Q: What does ωB97M-V//ωB97X-D3(BJ) give for gaseous Si(NH2)2 (name: diamidosilicon)?
A: The Si 3s share of the orbital emptied by vertical ionization is 41 %, the Si 3p share of the orbital emptied by vertical ionization is 39 %, the N 2p share of the orbital emptied by vertical ionization is 8 %, the H 1s share of the orbital emptied by vertical ionization is 6 % and the root-mean-square radius of the orbital emptied by vertical ionization is 1.5 Å.

Task: estimate the DFT-r2SCAN result for an O atom (bonded to 1 In and 2 Ga; to 2 In and 2 Ga without the defect; 2.47 Å from the defect) at an O vacancy holding two H (charge 0; as two H on metals; the missing O was bonded to 1 In and 2 Ga; nearest metals Ga at 1.8 Å, In at 2.1 Å, Ga at 2.9 Å, Ga at 3.0 Å and Ga at 3.3 Å) in amorphous In-Ga-O with In:Ga = 1:1 (remark: not checked against measurements; a learned potential made the glass; includes a lasting rearrangement of the glass; with the core hole its sign may differ).
Answer: initial-state O 1s binding-energy shift (relative to its element's mean in the defect-free film) -0.04 eV and initial-state O 1s binding-energy shift (relative to the same atom without the defect) -0.18 eV

Q: What does r²SCAN+rVV10 give for a wurtzite-type AlN(0001) capacitor with O-terminated RuO2(100) electrodes at zero bias (8 cation planes thick, rutile RuO2 strained to fit the film, single domain, planes counted from the interface that the polarization points away from) (remark: not checked against measurements; an electrode reconstructed; an interface reacted)?
A: The out-of-plane polar cation-anion offset in cation plane 1 is 1.21 Å, the out-of-plane polar cation-anion offset in cation plane 2 is 0.56 Å, the out-of-plane polar cation-anion offset in cation plane 3 is 0.56 Å, the out-of-plane polar cation-anion offset in cation plane 4 is 0.56 Å, the out-of-plane polar cation-anion offset in cation plane 5 is 0.56 Å and the out-of-plane polar cation-anion offset in cation plane 6 is 0.56 Å.

Task: estimate the DFT-r2SCAN result for Cl migration by the interstitial mechanism in TaC [Fm-3m] (at rest Cl takes a site of C and pushes that atom out, at the highest saddle for diffusion in three dimensions, Cl next to 4 C and 3 Ta).
Answer: vibrational energy ħω of Cl in the fixed host (lower of two modes across the path) 61 meV and vibrational energy ħω of Cl in the fixed host (higher of two modes across the path) 61 meV

Task: estimate the DD-r²SCAN result for the nitrogen–nitrogen complex (N(O)–N(O)) in zinc oxide (ground-state structure at each charge state q) (remark: the pair may not be bound; not checked against measurements).
Answer: relaxation volume (charge -2, Fermi level at the valence band top) 2.2 Å³, relaxation volume (charge -2, Fermi level at the conduction band bottom) -2.7 Å³, slope of the formation energy with tensile biaxial strain in the (001) plane (charge -2, Fermi level at the valence band top) -10 meV/%, slope of the formation energy with tensile strain under uniaxial stress along [100] (charge -2, Fermi level at the valence band top, minimum over orientations) -10 meV/% and slope of the formation energy with tensile strain under uniaxial stress along [100] (charge -2, Fermi level at the valence band top, maximum over orientations) 1 meV/%

Task: estimate the DFT-HSE06 result for the boron–copper complex (B(Si)–Cu(i)) in low quartz (silica) (charge +1, spin 1/2, about C1 symmetry, nucleus: B with 4 O at 1.39 to 1.59 Å and 1 Cu at 2.53 Å, part of the defect, 2.53 Å from the atom with the most spin) (remark: in a test radical the isotropic part was over 25% off the all-electron value).
Answer: principal ¹¹B hyperfine value (smallest in size) 0.10 MHz, principal ¹¹B hyperfine value (middle in size) -3.19 MHz, principal ¹¹B hyperfine value (largest in size) -4.40 MHz and core-polarization part of the isotropic ¹¹B hyperfine coupling 0.18 MHz

Q: What does ωB97X-D3(BJ) give for an intermediate of the gas-phase insertion RhCl(CO)2 + SiH2 → Rh(SiH2Cl)(CO)2 (singlet, with both the old and the new bonds, off the path)?
A: The Rh-Cl distance (bond that the reaction breaks) is 2.37 Å, the Rh-Cl Mayer bond order (bond that the reaction breaks) is 0.45, the Rh-Si distance (bond that the reaction forms) is 2.75 Å, the Rh-Si Mayer bond order (bond that the reaction forms) is 0.31, the Si-Cl distance (bond that the reaction forms) is 2.24 Å and the Si-Cl Mayer bond order (bond that the reaction forms) is 0.77.

Task: estimate the optB88-vdW//r²SCAN+rVV10 result for MoOF4 adsorbed on bare Pt(111) surface (1.07 nm² surface unit cell) (remark: not checked against measurements; its electronic state is in doubt).
Answer: molecular adsorption energy (negative if bound) -0.53 eV

Task: estimate the DFT-r2SCAN result for a single interstitial Ru atom in a-Ta50N32O18 (largest-void insertion with ionic relaxation, mean of the per-site values) (remark: this method missed its lab check; a learned potential made the glass; other atoms move most in some hops; the glass settled further at some sites; single hops understate the barrier to diffusion).
Answer: barrier of the easiest single hop 1.69 eV and solution energy at the easiest hop's saddle (against bulk Ru) 2.24 eV

Q: What does DFT-r2SCAN give for interstitial H near the interface of amorphous ZrO2 on amorphous Al2O3 (2.8 Å into the amorphous ZrO2 from interface 1, bonded to 1 O at charge +1, bonded to 2 Zr at charge -1) (remark: one site in one model; the H stays a proton, with its electrons on the stack's own atoms; its depth differs with its charge; the same calculation in HSE06 missed its lab check)?
A: The effective correlation energy U (charge 0) is -1.37 eV.

Q: What does DFT-r2SCAN give for an O atom (bonded to 1 In, 1 Ga and 2 Zn; 2.26 Å from the defect) at an O vacancy (charge +2; the missing O was bonded to 3 In; nearest metals In at 2.2 Å, In at 2.5 Å, Ga at 2.7 Å, Zn at 2.7 Å and Zn at 2.8 Å) in amorphous InGaZnO_x (In/Ga/Zn molar ratio 2/1/1) (remark: not checked against measurements; a learned potential made the glass; includes a lasting rearrangement of the glass; without the cell's charged background, about 0.2 eV higher per unit of positive charge; with the core hole its sign may differ)?
A: The initial-state O 1s binding-energy shift (relative to its element's mean in the defect-free film) is 0.39 eV and the initial-state O 1s binding-energy shift (relative to the same atom without the defect) is 0.49 eV.

Q: What does r²SCAN-D4//ωB97X-D3(BJ) give for the gas-phase reaction Zr(N(CH3)2)4 + Si(OH)(NH2)3 → Zr(OSi(NH2)3)(N(CH3)2)3 + HN(CH3)2 (second reactant: a molecular model of a silanol on nitride; surface modeled: silicon nitride) (remark: not checked against measurements; the new group bends back onto the metal, which a surface may not allow)?
A: The reaction enthalpy at 298 K is -84.2 kJ/mol.

Task: estimate the ωB97M-V//ωB97X-D3(BJ) result for the gas-phase dissociation Ir(acac)(CO)2⁺ → Ir(CO)2 + acac⁺ (rearranged) (acac: acetylacetonato) (remark: not checked against measurements).
Answer: dissociation energy at 0 K 4.74 eV

Q: What does rev-vdW-DF2 give for N2O on a (2×2)-O overlayer at fcc hollows on Ir(111), θ_O = 1/4 ML (coverage 0.98 per nm², reacted: split into N2 (on Ir) and O (on Ir), 1 N-O bond opened) (remark: not checked against measurements; other products may be lower)?
A: The reactive adsorption energy from the gas (negative if exothermic) is -2.11 eV.

Q: What does HSE06 on r²SCAN geometries give for an O vacancy holding one H (charge 0; as H on metal; the missing O was bonded to 2 In and 1 Zn; nearest metals In at 1.8 Å, In at 2.0 Å, In at 2.6 Å, Ga at 3.2 Å and Ga at 3.3 Å) in a-InGaZnO4 (cooling rate 270 K/ps) (remark: not checked against measurements; a learned potential made the glass; this form is never the stable one in HSE06)?
A: The standard deviation of the whole ESR pattern from In, Ga and H hyperfine splittings is 454.4 mT, the standard deviation of the whole ESR pattern from In, Ga and H hyperfine splittings (without the nucleus that adds most) is 56.7 mT and the participation ratio of the spin (as a share of a cell of about 170 atoms) is 0.033.

Q: What does PBE0-D3(BJ)//ωB97X-D3(BJ) give for the MoH⁺ + Cl + 2e⁻ channel in electron ionization of gaseous MoHCl (remark: not checked against measurements)?
A: The thermochemical threshold energy at 0 K is 11.56 eV.

Q: What does PBEsol (partly with r²SCAN force constants) + T-matrix and Boltzmann transport give for nitrogen at the carbon position in 4H-silicon carbide (4H, hex. C site, net charge +1, excl. free-carrier scattering, orientation avg.) (remark: the same calculation in r2SCAN missed its lab check on dopants that give free carriers; the defect's scattering is probably a little low)?
A: The threshold defect concentration (lowering the lattice thermal conductivity at 300 K by 10%) is 3.7e+20 cm⁻³.

Q: What does PBE0-D3(BJ)//ωB97X-D3(BJ) give for the reactant complex of the gas-phase oxidative addition Pt(CH3)2(CO) + Si2H6 → Pt(SiH3)2(CH3)2(CO) (singlet) (remark: not checked against measurements)?
A: The enthalpy at 298 K relative to the separated reactants is -100.0 kJ/mol.

Task: estimate the HSE06 + Boltzmann transport with a constant mean free path result for MnP-type PtGe [Pnma] (r2SCAN structure, axes b < a < c) (remark: not checked against measurements).
Answer: transverse orbital magnetoresistance Δρ/ρ (averaged over three axes, with field times mean free path at 100 T nm) 1.2 %, transverse orbital magnetoresistance Δρ/ρ (averaged over three axes, with field times mean free path at 1000 T nm) 35 %, longitudinal orbital magnetoresistance Δρ/ρ (averaged over three axes, with field times mean free path at 100 T nm) 0.45 % and longitudinal orbital magnetoresistance Δρ/ρ (averaged over three axes, with field times mean free path at 1000 T nm) 8.9 %

Q: What does DFT-HSE06 give for the silicon–oxygen complex (Si(In)–O(i)) in bixbyite indium oxide (q = 0, S = 1/2, 6-fold coordinated In site with a mean O–In distance of 2.19 Å, approximate C1 symmetry) (remark: this charge is never the stable one)?
A: The net spin on all the In atoms is -0.02 electrons, the net spin on all the O atoms is 1.01 electrons and the net spin on all the Si atoms is 0.01 electrons.

Q: What does DFT-HSE06 give for F on O's site in amorphous Ga-Zn oxide (Ga:Zn = 5:1) (at an O site originally bonded to Ga at 1.90 Å, Ga at 1.92 Å, Zn at 2.01 Å, Zn at 2.12 Å) (remark: a learned potential made the glass; not checked against measurements; one site in one model)?
A: The reaction energy of filling the O vacancy (negative if favourable) (from ½F2, charge 0 when empty and +1 when filled, Fermi level at the conduction band minimum) is -3.75 eV and the reaction energy of filling the O vacancy (negative if favourable) (from ½F2, charge +2 when empty and +1 when filled, Fermi level at the conduction band minimum) is -5.45 eV.

Q: What does rev-vdW-DF2 give for the reaction MoO2(NH2)Br2* → MoO2Br2* + NH2* on Mo/N-terminated β-Mo2N(001) (remark: further bonds break past the saddle)?
A: The Mo-N distance in the transition state (breaking bond) is 2.85 Å, the magnitude of the transition state's imaginary frequency (rigid slab) is 168 cm-1, the net Bader charge on the adsorbate in the transition state is -1.68 e and the zero-point correction to the forward barrier is -0.03 eV.

Q: What does DFT-r2SCAN give for a Ga atom (bonded to 5 O; 2.98 Å from the defect) at an O vacancy holding two H (charge 0; as two H on metals; the missing O was bonded to 3 In; nearest metals In at 2.0 Å, In at 2.2 Å, In at 2.3 Å, Ga at 3.0 Å and Zn at 3.1 Å) in amorphous In-Ga-Zn oxide (In:Ga:Zn = 4:2:3) (remark: such values missed their lab check; a learned potential made the glass)?
A: The quadrupole coupling C_Q of ⁷¹Ga is 14.1 MHz and the field-gradient asymmetry η is 0.35.

Q: What does DFT-r2SCAN give for interstitial O in amorphous In-Ga-Zn oxide (In:Ga:Zn = 1:4:1) (at a site where it rests at charge 0 as a peroxide ion, with O bonded to Ga at 2.03 Å, Ga at 2.10 Å, and O bonded to Zn at 2.03 Å, In at 2.17 Å, In at 2.25 Å, Fermi level at the conduction band minimum, against ½O2) (remark: a learned potential made the glass; not checked against measurements, and a related check on crystals missed; one site in one model)?
A: The formation energy (charge 0) is 0.76 eV and the formation energy (charge -2) is -1.83 eV.

Task: estimate the transition-state theory with Eckart tunneling on CCSD(T)//ωB97X-D3(BJ) result for the gas-phase formation of AlH(CH3)Cl and SiH2ClCH3 from AlH(CH3)2 and SiH2Cl2 via ligand exchange (remark: not checked against measurements).
Answer: log10 of the rate constant in cm³ molecule⁻¹ s⁻¹ (100 °C, high-pressure limit) -26.3, log10 of the rate constant in cm³ molecule⁻¹ s⁻¹ (200 °C, high-pressure limit) -23.9, log10 of the rate constant in cm³ molecule⁻¹ s⁻¹ (300 °C, high-pressure limit) -22.4 and log10 of the rate constant in cm³ molecule⁻¹ s⁻¹ (400 °C, high-pressure limit) -21.2

Q: What does ωB97M-V/SMD//B3LYP-D4 give for Si-F bond breaking in SiF3-F (etchant: H3PO4, solvent: water) (1 M etchant, 3 more waters treated explicitly, associative channel) (remark: this method missed its lab check)?
A: The gas-phase electronic part of the Gibbs energy barrier at 25 °C is 79.1 kJ/mol, the continuum solvation part of the Gibbs energy barrier at 25 °C is -13.2 kJ/mol, the zero-point part of the Gibbs energy barrier at 25 °C is -6.4 kJ/mol, the thermal enthalpy part of the Gibbs energy barrier at 25 °C is 0.8 kJ/mol and the entropic (-TΔS) part of the Gibbs energy barrier at 25 °C is -3.3 kJ/mol.

Q: What does r²SCAN+rVV10 give for an m-Hf0.5Zr0.5O2 (001) slab in vacuum (P21/c, 2 cation layers) (Hf/Zr in alternate layers, double-sided adsorption, 2 H2O per side, cell area 27 Å²) (remark: this method missed its lab check)?
A: The surface energy (mean of both faces, relative to the crystal and free H2O at 0 K) is -0.04 J/m² and the energy change from the bare film (per H2O taken up, negative if favorable) is -1.795 eV.

Q: What does RPBE on rescaled rev-vdW-DF2 geometries give for one Cu atom replacing one Al atom 1.1 Å under the Al-terminated (110) face of Al3Ta (remark: the same calculation in rev-vdW-DF2 missed its lab check on pure metals)?
A: The substitution energy (Cu taken from solid Cu, Al returned to solid Al) is 0.71 eV and the segregation energy (from the like site 4.0 Å deep, negative if this site is favored) is 0.11 eV.

Q: What does r²SCAN+rVV10 give for tetragonal (P42/nmc) HfO2 with Be on 3.12% of the cation sites and compensating vacancies on 1.56% of the O sites (stress-free, one quasi-random Hf31BeO63 cell) (remark: the tetragonal cell is distorted, and is tetragonal only on average)?
A: The effective coordination number of Be is 3.8, the mean bond length of Be is 1.661 Å, the effective coordination number of Hf is 6.5, the mean bond length of Hf is 2.127 Å, the effective coordination number of O is 3.2 and the mean bond length of O is 2.103 Å.

Q: What does DFT-PBEsol give for the tetragonal polymorph of ZrO2 (P42/nmc) with germanium replacing 9.38% of the host cations (zero stress, one Zr29Ge3O64 special quasirandom structure (SQS)) (remark: not checked against measurements; the cell is held, and may deform if free)?
A: The mean optical permittivity is 5.50.

Task: estimate the r²SCAN molecular dynamics result for one impact of a neutral 8 eV He atom on bare W(100) surface (incident along the normal, on a line that passes 1.19 Å from W at the top and 1.11 Å from W 1.5 Å below the top, slab at 0 K) (remark: not checked against measurements; one trajectory, not a mean).
Answer: number of the slab's bonds left broken 0.00

Q: What does DFT-r2SCAN give for oxygen vacancy near the a-Al2O3/a-InGaZn4O7 interface (site with 1 Ga, 3 In and 1 Zn neighbors in amorphous InGaZn4O7, 5.0 Å away from interface 2, electron chemical potential at the a-InGaZn4O7 VBM, with respect to O2 molecules) (remark: one site in one model; not converged with the cell's size; a lower structure may be missing; not checked against measurements)?
A: The formation energy (charge +2) is 0.54 eV.